Simulation summary

* hydroxylated monoclinic ZrO2(-111), with 4.5 bridging OH per nm², reaction SiMe2(NMe2)2 → SiMe2(NMe2)* + NMe2* (SiMe2(NMe2)2 = bis(dimethylamino)dimethylsilane), 1.33 nm² cell: rev-vdW-DF2//r2SCAN+rVV10 (remark: r2SCAN+rVV10 missed its lab check on barriers; a lower path may exist; includes a rearrangement of the surface) transition-state energy relative to the adsorbed state 1.68 eV
* dangling bond on a Ge atom back-bonded to two Ge and one Si, near the interface between SiO₂ and unstrained Si₀.₂₅Ge₀.₇₅(001), 0.5 Å into the Si0.25Ge0.75 from interface 2, total charge 0, reaction: Ge• + H2 → Ge-H + H: RPBE (remark: one path at one site in one model; the released atom ends up bonded, not free; more than one step, with one saddle converged; the same calculation in HSE06 missed its lab check) forward activation energy 1.70 eV
* amorphous InGaZnO_x (In/Ga/Zn molar ratio 1/3/2), O atom (bonded to 3 Ga; 3.72 Å from the defect) at an O vacancy holding two H (charge +2; as one H on metal and a hydroxyl; the missing O was bonded to 2 Ga and 1 Zn; nearest metals Ga at 1.7 Å, Zn at 1.9 Å, Ga at 2.5 Å, Ga at 3.1 Å and In at 3.5 Å): LAK on r2SCAN geometries (remark: such values missed their lab check; a learned potential made the glass) ¹⁷O quadrupolar coupling constant C_Q 6.12 MHz
* amorphous silicon oxycarbide with 9% C and no H (modelled as Si42C10O64), reaction Si-C + H2 → Si-H + H-C of one molecule with one Si-C bond, at one 1.89 Å bond picked as typical, with the attacked Si bonded to 3 O and 1 C, and the leaving C to 4 Si at angles of 107°, 114° and 117° to the bond, in the product: r2SCAN+rVV10 (remark: the glass is a bond-switching model) q_Bader(attacked Si) 3.12 e, Bader effective charge of the departing C atom -2.16 e, Bader charge q of the attacking H from the incoming molecule -0.66 e, Bader charge of the transferred hydrogen 0.04 e
* monoclinic HfO₂, W_Hf, net spin 1 μB at charge +1 and 2 μB at charge 0: r2SCAN meta-GGA (remark: the host also self-traps holes; such energies were too low in their lab check) vertical emission energy for recombination of a valence band hole with the defect in charge state 0 1.90 eV, Franck-Condon photoionization energy for hole release from charge +1 3.70 eV
* gaseous SnHCl2, name: dichlorohydridotin: binary-encounter-Bethe (BEB) theory on Hartree-Fock orbitals with an ωB97M-V threshold peak value of the total electron ionisation cross-section Q_ion 10.4 Å²
* amorphous InGaZnO_x (In/Ga/Zn molar ratio 1/2/1), H atom (neighbours In at 1.75 Å (which has 5 O); nearest O at 2.51 and 2.52 Å) at interstitial H (charge -1; as H on metal; nearest metals In at 1.8 Å, Ga at 2.2 Å, Ga at 2.7 Å, Zn at 3.1 Å and In at 3.1 Å): r2SCAN meta-GGA (remark: such values missed their lab check, which had only other elements; a learned potential made the glass; usually not the lowest form at this charge) ²H NMR quadrupolar coupling parameter C_Q 0.060 MHz, asymmetry parameter η of the electric field gradient tensor 0.05
* isolated neutral Ne–Tl atom pair, lowest electronic state found, relative to the separate atoms: scalar-relativistic MP2 (remark: not checked against measurements; lacks spin-orbit coupling, which matters here) interaction energy at a separation of 1.5 Å 12.50 eV, interaction energy at a separation of 1.6 Å 8.326 eV, interaction energy at a separation of 1.8 Å 3.794 eV, interaction energy at a separation of 2 Å 1.772 eV, interaction energy at a separation of 2.2 Å 0.832 eV, interaction energy at a separation of 2.4 Å 0.384 eV
* Ti₂CN (I4₁/amd), diffusion of the W_Ti-Vac_Ti complex, an ordered alloy: RPBE on r2SCAN geometries (remark: not checked against measurements; activation energies built on it missed their lab check) diffusion barrier along [100] 4.58 eV, upper bound on the barrier to 3D long-range migration, Em 5.12 eV, peak energy of the highest impurity–vacancy exchange step, measured from the most strongly bound impurity–vacancy pair 4.58 eV
* O-covered Mo(110) (0.50 ML, threefold sites, 2×1), C atom (bonded to H, O and C, and to 2 Mo of the surface) of intact adsorbed MeCHO, coverage 0.89 per nm²: RPBE ΔSCF on r2SCAN+rVV10 geometries (remark: not checked against measurements) core-level C 1s binding-energy shift (relative to C bonded to H, O and C in gaseous MeCHO, after adding the adsorbate-free surface's work function) -4.02 eV
* the reactant complex of the gas-phase oxidative addition Mo(CO)5 + CH3OH → MoH(CH3O)(CO)5, singlet: ωB97M-V//ωB97X-D3(BJ) (remark: not checked against measurements) ΔH(298 K) relative to separated reactants -86.7 kJ mol⁻¹
* alpha-quartz SiO₂, Siᵢ, charge +3, spin 1/2, about C1 symmetry, nucleus: O with 2 Si at 1.62 to 1.65 Å, 2.53 Å from the atom with the most spin: HSE06 hybrid DFT (remark: this charge is never the stable one) spin-up minus spin-down p occupation in the atom's PAW sphere 0.061 electrons